First-principles data

crystal & symmetry & case & method & mean linear thermal expansion from 300 K to 1200 K in dynamics under a potential corrected by DFT [10⁻⁶/K] \\
\hline
tetragonal Sc$_2$BaO$_2$ & I4/mmm & temperature: 1200 & PET-MAD corrected by r²SCAN+rVV10, by classical dynamics & 0.2 \\